crystal; method; remark; kex per path, adatom ↔ surface atom (T = 25 °C) [s⁻¹]; kex per path, adatom ↔ surface atom (T = 100 °C) [s⁻¹]; kex per path, adatom ↔ surface atom (T = 250 °C) [s⁻¹]; kex per path, adatom ↔ surface atom (T = 400 °C) [s⁻¹]
Ir adatom on W(211); transition-state theory on RPBE with PBEsol's prefactor; "the same calculation in r2SCAN+rVV10 missed its lab check on barriers; the prefactor is assumed, and may be tenfold off"; 2.6e-17; 1.6e-11; 6.2e-05; 0.28
Cu self-adatom on Cu(100) with 25 at.% Sb in the outermost layer; transition-state theory on r2SCAN+rVV10; "not checked against measurements; the adatom is metastable, as it's lower once it enters or rearranges the surface; the added element's arrangement is assumed; the prefactor is assumed, and may be tenfold off"; 2.6e+09; 1.1e+10; 6e+10; 1.5e+11
isolated W adatom on one Pd layer pseudomorphic with Mo(110); transition-state theory on RPBE with r2SCAN+rVV10's prefactor; "not checked against measurements; the adatom is metastable, as it's lower once it enters or rearranges the surface; the added element's arrangement is assumed; the prefactor is assumed, and may be tenfold off"; 5.9e+06; 9.6e+07; 2.3e+09; 1.3e+10